| compound | space group | system | method | remark | result |
|---|---|---|---|---|---|
| the third intermediate in the aqueous cleavage of the Si-N bond of Si(SiH3)(NH2)2-NHSiH3 (a cluster model of silicon-rich nitride) by HF with H3O⁺ | - | 3 further explicit waters, etchant at 1 mol/L, its parts already together, associative path; at this point: adduct | B3LYP-D4/C-PCM | - | Si-N bond distance (bond to the leaving group) 1.828 Å |
| the aqueous cleavage of the Ga-O bond of Ga(OH)2(H2O)-OZn(OH)(H2O)2 (a cluster model of an oxide of In, Ga, Zn or Sn, such as IGZO or ITO) by H3PO4 | - | 3 further explicit waters, etchant at 1 mol/L, a path on which the metal first binds the new group | ωB97M-V/SMD//B3LYP-D4 | this method missed its lab check; includes the metal's uptake of water; the metal may hold too few waters; forms with a further bridge, which can be much lower, were left out | electronic energy of the pre-reaction complex with respect to the separated reactants -134.0 kJ/mol; electronic energy of the first saddle point (Ga–O bond formation) measured from the separated reactants -103.3 kJ/mol; Eel(intermediate) − Eel(separated reactants) with the bond intact and a new non-H2O ligand on the metal -132.2 kJ/mol; electronic energy of the second saddle point (Ga-O breaking) relative to the separated-reactant asymptote -84.6 kJ/mol; E_elec(PC) rel. to isolated reactants -127.8 kJ/mol |
| reaction [Ca(H₂O)₉]²⁺ ⇌ [Ca(OH)(H₂O)₆]⁺ + 2 H₂O + H⁺ in aqueous solution | - | - | PBE0-D3(BJ)/SMD//B3LYP-D4 with no outer waters and a literature proton hydration energy | the same calculation in ωB97M-V/SMD missed its lab check; the method's mean absolute error on like measurements is 4.1 log units | −log₁₀ Ka (T = 25 °C) 10.8 |
| alpha-Al₂O₃ | R3̄c, no. 167 | nearest-neighbor F_O–Hᵢ pair, charge -1, spin 1/2, about C1 symmetry, nucleus: Al with 1 F at 1.82 Å and 5 O at 1.91 to 2.06 Å, 2.66 Å from the atom with the most spin | PBEsol on HSE06 geometries | this charge is never the stable one | ²⁷Al nuclear quadrupole coupling constant (NQCC) 3.22 MHz; Voronoi spin population of the atom 0.136 electrons |
| H interstitial near the amorphous HfO₂/monolayer WSe₂ interface | - | 0.3 Å into the monolayer WSe2 from interface 1, bonded to 1 O at charge +1, bonded to 1 Hf at charge -1, Fermi level at the VBM of monolayer WSe2, against H2 molecules | HISS | one site in one model; not checked against measurements | ΔEf, charge state 0 2.01 eV |
| CsCl-type MgTl | - | relaxed using the r2SCAN functional | r²SCAN + spin-orbit coupling + Boltzmann transport with a constant relaxation time | the same calculation in r2SCAN missed its lab check on Hall coefficients for a constant mean free path | ordinary Hall coefficient for ωcτ ≪ 1 at 295 K (RH < 0 for electrons) -0.231 ×10⁻¹⁰ m³/C |
| β-Si₃N₄ (0001) surface without adsorbates | - | O atom (bonded to 2 Si of the surface) of reacted O3 (split into O (on Si) and O2 (on N and Si)), θ = 0.67 nm⁻² | r²SCAN+rVV10 | the surface is metastable, as it has a lower form; other products may be lower | shortest O–Si bond length to the surface 1.62 Å; d_max(O–Si) to the surface 1.64 Å; Δz above the uppermost heavy atom of the adsorbate-free surface -0.4 Å |
| diamond cubic Si | Fd-3m | Se on Si's site next to a vacancy of Si, charge -1, spin 1/2, about Cs symmetry, nucleus: Si with 3 Si at 2.36 to 2.43 Å, with the most spin, mean of 2 alike | HSE06 hybrid DFT | sensitive to the k-mesh | Voronoi spin population of the atom 0.245 electrons; atomic s spin population ρs (PAW sphere) 0.054 electrons; spin-up minus spin-down p occupation in the atom's PAW sphere 0.068 electrons |
| Ta(110) with 0.8 Cl per nm² on its terrace | - | etch step *TaCl3 + *Cl → TaCl4(g) (the Ta is an adatom, and takes Cl from the terrace), 1.23 nm² cell | RPBE//r²SCAN+rVV10 | not checked against measurements; its electronic state is in doubt; the open-shell product is less sure | energy change on desorption of the gaseous product 2.51 eV |
| Sc₃RuC₄ | Immm, no. 71 | r2SCAN-relaxed structure, a < b < c | PBEsol + Boltzmann transport with a constant relaxation time | the same calculation in r2SCAN missed its lab check on Hall coefficients for a constant mean free path; the lattice has imaginary phonons at 295 K in one or more functionals; the mean Hall coefficient's sign depends on the scattering that is assumed; so anisotropic that a polycrystal's value can lie far from the mean | ordinary Hall effect (OHE) coefficient in a weak a-axis magnetic field at 295 K (negative for electrons) 4.06 ×10⁻¹⁰ m³/C; ordinary RH (B ∥ b, B → 0, 295 K) 2.89 ×10⁻¹⁰ m³/C; low-field ordinary Hall coeff. (295 K, B ∥ c, n-type negative) 1.02 ×10⁻¹⁰ m³/C; ordinary Hall coefficient R0 in the weak-field limit at 295 K, averaged over directions (negative for electron-like carriers) 2.65 ×10⁻¹⁰ m³/C |
| wurtzite AlN(0001) capacitor with short-circuited Nb(110) electrodes | - | single-domain film of 8 cation layers, sharp interfaces, bcc Nb electrodes strained to the film lattice | LDA on r²SCAN+rVV10 geometries | the same calculation in r2SCAN+rVV10 missed its lab check; includes any change in the interface's bonding | change in electron barrier height on polarisation reversal (pointing away from the electrode minus towards it) -0.44 eV |
| thermal ALD of NiSi on Ni/Si-terminated NiSi(111) from Ni(dmap)2, then SiHCl3, then H2 | - | doses: 10 Pa for 2 s then 100 Pa for 10 s then 100 Pa for 10 s, with 5 s purges, dmap: 1-dimethylamino-2-propoxide | a mean-field microkinetic model on r²SCAN+rVV10//rev-vdW-DF2 (worse than guessing on published processes) | this model missed its lab check; the precursor already loosens a ligand as it lands; the model has no sink for the precursor's carbon, so any that stays limits growth; saturation is unsure, as dense layers rebuild the surface; no growth of NiSi, with solid Si3N4 favoured; that may be false, as this functional puts deposition too far uphill | net Ni atom uptake per ALD cycle at 100 °C 0.00 atoms/nm²; net Si atom uptake per ALD cycle at 100 °C 0.00 atoms/nm² |
| W | Im-3m | under a constant hydrostatic pressure of 8 GPa, in shear on (112) along [-1-11], other stresses relaxed, stress and strain counted from the hydrostatic state | r2SCAN meta-GGA | - | bond length d of the most stretched W–W pair at a shear strain of 17.5% 3.434 Å; bond length d of the most stretched W–W pair at a shear strain of 19.2% 3.466 Å; bond length d of the most stretched W–W pair at a shear strain of 21% 3.498 Å |
| one iridium atom on an unsupported, defect-free monolayer of GaS | - | - | RPBE on r²SCAN+rVV10 geometries | the same calculation in r2SCAN+rVV10 missed its lab check | E_bind at the most favourable binding site, free-atom reference, positive when bound 4.89 eV; energy at the top of the pass-through barrier, relative to the atom far from the sheet -2.10 eV |
| Sc–Zn pair (neutral atoms, isolated) | - | lowest electronic state found, relative to the separated-atom limit | scalar-relativistic PBE0 | not checked against measurements | pair interaction energy at an interatomic distance of 1.8 Å 4.201 eV; pair interaction energy at an interatomic distance of 2 Å 1.973 eV; pair interaction energy at an interatomic distance of 2.2 Å 0.859 eV; pair interaction energy at an interatomic distance of 2.4 Å 0.361 eV; pair interaction energy at an interatomic distance of 2.6 Å 0.198 eV |
| amorphous In-Ga-Zn oxide (In:Ga:Zn = 1:1:4) | - | In atom (bonded to 4 O; 3.52 Å from the defect) at an O vacancy (charge 0; the missing O was bonded to 1 In, 1 Ga and 1 Zn; nearest metals Ga at 1.4 Å, In at 1.8 Å, Zn at 2.5 Å, In at 3.5 Å and In at 3.5 Å) | HSE06 on r²SCAN geometries | such values missed their lab check, which had only other elements; a learned potential made the glass | ¹¹⁵In C_Q 298 MHz |
| Si₀.₅Ge₀.₅(100) with coadsorbed OH (on every dimer Si) and H (on every dimer Ge) in an alternating-side pattern along the row | - | etch step (*Ge)(*GeH)(*Si)Si(OH) + H2O(g) + H2O(g) → (*Ge)(*GeH)Si(OH)2 + *SiH + H2O(g) (H2O breaking the Si-Si back bond, with a second H2O as the proton's relay), 1.22 nm² surface cell, reaction at Si breaking its 2.36 Å bond, initial-state bond distances 1.66 Å (O), 2.36 Å (Si), 2.40 Å (Ge) and 2.47 Å (Ge) | r²SCAN+rVV10 | one random arrangement of the alloy | final-state length of the newly formed Si–O bond 1.65 Å; final-state length of the newly formed Si–H bond 1.49 Å |
| α-cristobalite SiO₂(101) surface with 4.9 single silanol groups per nm² | - | band of the antisymmetric Si-Cl stretch of Cl bonded to Si (mixed with the skeletal bend at Si bonded to C, two Cl and O; one mode per cell) at the reacting site after the step O-H* + Si(nPr)Cl3 → O-Si(nPr)Cl2* + HCl, slab model with a cell area of 1.6 nm² | DFT (PBEsol) | not checked against measurements; the product may have lower forms; rough, from few k-points | sum of the two in-plane components of the infrared intensity per cell 220 km/mol |
| Ti-site-substituted SrTiO₃ in the perovskite structure (1 Zr per 4 f.u.) | - | (001)-oriented film under +2% biaxial strain, space group P1 | r²SCAN+rVV10 | not checked against measurements; for one orientation of the dopants | maximum atomic displacement of O relative to its ideal position 0.29 Å |
| the gas-phase dissociation TaO(OH)3 → Ta(OH)3 + O | - | - | r²SCAN-D4//ωB97X-D3(BJ) | not checked against measurements | bond strength (BDE, 0 K) 8.37 eV |
| bare amorphous HfO2 | - | reaction Hf* + HCOOH(g) → Hf(HCOO)* + H* (on O) at a top Hf atom (originally bonded to 5 O), 1.19 nm² cell | ωB97M-V//r²SCAN+rVV10 | not checked against measurements; one patch of a glass that a learned potential made | reaction energy of the ligand uptake step -2.93 eV |
| CHCHCHCHCHO* + O* → CHCHCHCCHO* + OH* on Ir(111) | - | - | harmonic transition-state theory on optB88-vdW//rev-vdW-DF2 | the same calculation in rev-vdW-DF2 missed its lab check on barriers | log₁₀(k1/s⁻¹), forward step, per site with θ = 1 for each adsorbed reactant, T = 200 °C 2.0; log₁₀(k1/s⁻¹), forward step, per site with θ = 1 for each adsorbed reactant, T = 300 °C 4.0; log₁₀(k1/s⁻¹), forward step, per site with θ = 1 for each adsorbed reactant, T = 400 °C 5.5; log10 of the reverse rate constant in s⁻¹ at 300 °C, per site at unit coverages 3.7 |
| gas-phase reaction Be(OMe)2 → BeH(OMe) + HCHO | - | - | ωB97M-V//PBE0-D3(BJ) | not checked against measurements | reaction enthalpy change, ΔH_rxn (298 K) 216.2 kJ/mol; Gibbs free energy change of the reaction at 298 K and 1 bar 183 kJ/mol; Gibbs free energy change of the reaction at 500 K and 1 bar 157 kJ/mol; Gibbs free energy change of the reaction at 700 K and 1 bar 130 kJ/mol |
| RhAl | Pm3̄m, no. 221 | freestanding 1.94 nm thick membrane with (100) surface orientation, made, atomic layers: 13, termination: Al on both faces | r2SCAN meta-GGA | this method missed its lab check on elements' work functions; magnetic here, unlike the bulk, perhaps spuriously | WF 4.07 eV |